Simulation summary

Formula  Theory  Nearest-neighbour Ir–Ir spacing (minimum) [angstrom]
Σ25 (534)[11-2] symmetric tilt grain boundary in fcc Ir  DFT (r2SCAN)  2.54